r2SCAN+D3(BJ)-ATM gives BaSrAgZn [R3m] a cell volume per atom of 37.1 Å^3/atom. HSE06 gives CuPt-ordered Ga0.5Al0.5As (pressure: 1.5 GPa) a computed E_gap of 1.87 eV.